First-principles data

* K2NiF4-type Sr2TiO4, shear strain of +1.5% between the [100] and [001] directions: PET-OMat-S (machine-learned potential) strain energy 0.707 meV atom⁻¹, τ 1.076 GPa
* rhombohedral Hg3 Mg1 Se1 Te3 [R3m], +0.8% isotropic strain within the (0001) plane: PBEsol strain energy 0.949 meV atom⁻¹, mean in-plane normal stress in the tension-positive convention 0.569 GPa
* hexagonal perovskite BaNiO3, +1.5% (10-10) biaxial strain, out-of-plane dimension fixed: MACE-MPA-0 (machine-learned potential) strain energy 4.998 meV atom⁻¹, mean in-plane normal stress in the tension-positive convention 3.842 GPa
* beta-BeO, [100] axis strained uniaxially by +3%: r2SCAN+D3(BJ) strain energy 5.628 meV atom⁻¹, uniaxial stress (+ tensile, − compressive) 8.671 GPa
* trigonal Ga2 In2 P1 Sb3 [P3m1], [0001] axis strained uniaxially by -1.6%: r²SCAN strain energy 2.508 meV atom⁻¹, uniaxial stress (+ tensile, − compressive) -1.691 GPa
* tetragonal C3 Ge2 Si5 [I-4m2], +1.6% (001) biaxial strain, out-of-plane dimension fixed: r2SCAN-L (remark: doubtful) strain energy 5.609 meV atom⁻¹
* monoclinic O7 Si2 Sr1 Zr1 [C2], +2% (001) biaxial strain, out-of-plane dimension fixed: PET-OMAD-S (machine-learned potential) strain energy 9.653 meV atom⁻¹, mean in-plane normal stress in the tension-positive convention 5.808 GPa
* HgTe [P3221], +3.6% shear strain between [11-20] and [0001]: r²SCAN strain energy 1.991 meV atom⁻¹, τ 0.532 GPa
* BaSrTe2 [P4/mmm], +2% uniaxial strain along [001], other dimensions held: PET-OMat-S (machine-learned potential) strain energy 3.215 meV atom⁻¹, uniaxial stress (+ tensile, − compressive) 1.194 GPa
* InGaZnO4 [R3m], +1.5% uniaxial strain along [1-100]: PBEsol strain energy 1.271 meV atom⁻¹, uniaxial stress (+ tensile, − compressive) 2.336 GPa
* orthorhombic Al4 As1 P2 Sb1 [Amm2], +0.75% isotropic strain within the (001) plane: LDA strain energy 0.860 meV atom⁻¹, mean in-plane normal stress in the tension-positive convention 0.821 GPa
* tetragonal Ir2 Pt1 Ti3 [P4/mmm], +1.2% isotropic strain within the (001) plane: LDA (remark: doubtful) strain energy 4.949 meV atom⁻¹
* InSiTe3 [P-31m], +2.4% biaxial strain in the (0001) plane: MACE-MPA-0+D3(BJ) (machine-learned potential) strain energy 9.686 meV atom⁻¹, mean in-plane normal stress in the tension-positive convention 2.016 GPa
* Rb2SeBr4 [I4/mmm], +2% biaxial strain in the (110) plane: BLYP strain energy 1.191 meV atom⁻¹, mean in-plane normal stress in the tension-positive convention 0.230 GPa
* cubic P1 Sc4 Se3 [Pm-3m], +1% isotropic strain within the (111) plane: PBEsol strain energy 1.727 meV atom⁻¹, mean in-plane normal stress in the tension-positive convention 1.430 GPa
* cubic Ag1 B1 C4 N4 [P-43m], [111] axis strained uniaxially by +1.5%: PBEsol strain energy 0.260 meV atom⁻¹, uniaxial stress (+ tensile, − compressive) 0.312 GPa
* monoclinic Pb4 Se1 Sn1 Te4 [C2/m], uniaxially strained by +2% along [001], zero transverse strain: MACE-MPA-0 (machine-learned potential) strain energy 2.345 meV atom⁻¹, uniaxial stress (+ tensile, − compressive) 1.109 GPa
* BaSiF6 [Fm-3m], +3% biaxial strain in the (001) plane: PBEsol strain energy 12.16 meV atom⁻¹, mean in-plane normal stress in the tension-positive convention 2.997 GPa
* In3Ga5Se5S3 [P3m1], +1.5% biaxial strain in the (0001) plane: LDA strain energy 3.494 meV atom⁻¹, mean in-plane normal stress in the tension-positive convention 1.515 GPa
* wurtz-stannite Cu2ZnSiS4, uniaxially strained by +2.25% along [001], zero transverse strain: PBEsol strain energy 4.834 meV atom⁻¹, uniaxial stress (+ tensile, − compressive) 3.860 GPa
* Al5Sb3As2 [Cm], +2.25% biaxial strain in the (001) plane, other dimensions held: r²SCAN strain energy 11.85 meV atom⁻¹, mean in-plane normal stress in the tension-positive convention 3.016 GPa
* wurtzite CdO, +4.5% isotropic strain within the (10-10) plane: r²SCAN strain energy 14.84 meV atom⁻¹, mean in-plane normal stress in the tension-positive convention 3.531 GPa
* tetragonal ordered Ga0.5Al0.5N [P-4m2], -0.8% isotropic strain within the (001) plane: PET-OMat-S (machine-learned potential) strain energy 1.248 meV atom⁻¹, mean in-plane normal stress in the tension-positive convention -2.255 GPa
* rhombohedral BiAlO3 [R3c], +6.75% shear strain between [1-100] and [11-20]: LDA strain energy 15.34 meV atom⁻¹, τ 6.736 GPa
* CuAu-I Ga0.5Al0.5As, -1.5% isotropic strain within the (100) plane: GFN1-xTB (tight binding) strain energy 3.706 meV atom⁻¹, mean in-plane normal stress in the tension-positive convention -1.748 GPa
* chalcopyrite CuAlTe2, -2.4% isotropic strain within the (001) plane: PET-OMat-S (machine-learned potential) strain energy 6.184 meV atom⁻¹, mean in-plane normal stress in the tension-positive convention -1.522 GPa
* α-quartz GeO2 [P3121], shear strain of +6.75% between the [1-100] and [11-20] directions: rigid-ion Morse (force field) strain energy 7.158 meV atom⁻¹, τ 2.057 GPa
* Ruddlesden–Popper Sr3Ti2O7, -0.8% isotropic strain within the (001) plane: MACE-MPA-0 (machine-learned potential) strain energy 1.454 meV atom⁻¹, mean in-plane normal stress in the tension-positive convention -2.237 GPa
* hexagonal In1 La1 O3 [P63/mmc], +2.4% isotropic strain within the (0001) plane: r²SCAN strain energy 9.632 meV atom⁻¹, mean in-plane normal stress in the tension-positive convention 4.047 GPa
* trigonal Cl6 Cs1 Sn1 Y1 [P312], -2.25% isotropic strain within the (0001) plane: PBEsol strain energy 3.098 meV atom⁻¹, mean in-plane normal stress in the tension-positive convention -0.593 GPa
* rhombohedral Ag3 F7 Ti1 [R3m], [11-20] axis strained uniaxially by +1%: r²SCAN strain energy 0.180 meV atom⁻¹, uniaxial stress (+ tensile, − compressive) 0.424 GPa
* tetragonal O10 Sr4 Ti3 [I4/mmm], -0.5% isotropic strain within the (001) plane: PBEsol strain energy 0.656 meV atom⁻¹, mean in-plane normal stress in the tension-positive convention -1.707 GPa